Simulation summary

PBEsol gives lithium zinc orthophosphate (LiZnPO4) (I-4, #82) a static relative permittivity of 5.7.